Computed values

Within DFT (PBEsol), V_Au^0 in MnAuZn2 (I-4m2, No. 119) (32-atom supercell, elemental reference states) is found to have a defect formation enthalpy ΔH_f of 1.65 eV. Zn3GeTe2F6 (C2, No. 5) was studied in SevenNet-0 (machine-learned potential), where its Hill-averaged shear modulus G_H equals 16.62 GPa, its E_VRH equals 43.07 GPa and its Hill-averaged Poisson ratio equals 0.296. Rh_Cu in chalcopyrite copper indium disulfide (1-in-8 replacement) was studied in HSE06 hybrid DFT (remark: doubtful: the run may have ended in a false, metastable or unconverged electronic or spin state), where its ΔE_sub equals 1.65 eV. Within DFT-LDA, the (110) surface of Zr3Ti2N5 (I4/mmm) (8.9 Å film) is found to have a WF of 2.70 eV. Sb_Nb (3-fold site) in LiBa5Nb4O15 (R-3m, No. 166) (1-in-4 replacement) was studied in DFT (PBEsol), where its ΔE_sub equals 5.04 eV. Within SevenNet-0 (machine-learned potential), Ti2Pt2S5O3 (Cm, No. 8) is found to have a cell volume per atom of 15.6 Å³/atom. Within r2SCAN+SOC, the HfAuCuIn (110) surface (F-43m, No. 216) (9.2 Å thick) (remark: doubtful: it includes the strain energy of another functional's geometry) is found to have a surface formation energy of 1.30 J m-2. the YHfNi2Al4 (010) surface (Amm2, No. 38) (4.1 Å thick) was studied in r2SCAN+rVV10, where its WF equals 4.22 eV. Within DFT-LDA, the AgCuO2 (010) surface (P21/c, No. 14) (8.2 Å thick) is found to have a WF of 6.09 eV. The (010) surface of Fe3B (Pnma) (6.5 Å film) was studied in DFT (PBEsol), where its total magnetic moment per atom equals 1.58 μB/atom. Within DFT (PBEsol), the tetragonal yttrium oxide chloride (100) surface (P4/nmm, No. 129) (5.8 Å thick) is found to have an E_vac − E_CBM of 1.97 eV. V_Ti^0 in HfZr2TiN4 (C2/m, No. 12) (supercell size: 32 atoms) was studied in r2SCAN meta-GGA, where its mean outward displacement of first-shell atoms from the defect site equals 0.134 Å and its maximum host-atom displacement equals 0.136 Å. Within r2SCAN meta-GGA, the Ca3NiAl3Si2 (10-10) surface (P-62m, No. 189) (17.7 Å thick) is found to have a DOS near E_F (about ±0.2 eV) of 0.534 states/eV per atom. Within ADP (force field), the bcc chromium metal (311) surface (6.4 Å thick) is found to have a surface formation energy of 2.34 J m-2. In experiments on Cr (bcc, Im-3m), the mean surface energy is 2.2 J/m². Within WC, Sr2CoVO6 (Fm-3m, No. 225) is found to have a cell volume per atom of 10.8 Å³/atom. Within SevenNet-0 (machine-learned potential), Ag_i^0 in CsAg3F6 (P1, No. 1) (30-atom supercell, elemental reference states) is found to have a defect formation enthalpy ΔH_f of -0.20 eV. A neutral Bi vacancy in Zr2BiO2 (I4/mmm) (25-atom cell, from the pure elements) was studied in rSCAN (remark: doubtful: it includes the strain energy of another functional's geometry), where its defect formation enthalpy ΔH_f equals 2.23 eV. V_Se^0 in copper(II) selenate (C2/c, No. 15) (36-atom supercell, elemental reference states) was studied in PET-OMat-S (machine-learned potential), where its defect formation enthalpy ΔH_f equals 3.51 eV. Within r2SCAN+rVV10, the Y3AsS2 (100) surface (Immm, No. 71) (3.9 Å thick) is found to have a WF of 2.73 eV. Within DFT (PBEsol), the ZrCo2Ni4 (101) surface (I4/mmm, No. 139) (3.7 Å thick) is found to have a ⟨d_NN⟩ of 2.355 Å, a slab thickness d between the centres of the outermost atoms of 2.137 Å and a shortest interatomic distance of 2.250 Å. A neutral O interstitial in Sc6AsP2Sb3 (C2/m) (36-atom cell, from the pure elements) was studied in r2SCAN+D3(BJ) (remark: doubtful: it includes the strain energy of another functional's geometry), where its defect formation enthalpy ΔH_f equals -1.91 eV. V_Ca^0 in CaHe2ZrF6 (Fm-3m, No. 225) (supercell size: 40 atoms) was studied in HSE06 hybrid DFT (remark: doubtful: the cell's symmetry or starting geometry may have kept it from a lower structure), where its theoretical largest spacing between adjacent energy levels near the Fermi level equals 8.147 eV, its theoretical ε(lowest unoccupied) − ε(highest occupied) equals 0.000 eV and its max. atomic spin moment m_s equals 0.335 Bohr magnetons. Within r2SCAN+D3(BJ)+SOC, Sc_Au^0 in Sc4AuZnGa2 (R-3m, No. 166) (32-atom supercell, elemental reference states) is found to have a defect formation enthalpy ΔH_f of 2.19 eV. As_Si (8-fold site) in Nb5Si4 (P63/mcm, No. 193) (1-in-16 replacement) was studied in SG4, where its DOS near E_F (about ±0.4 eV) equals 0.553 states/eV per atom.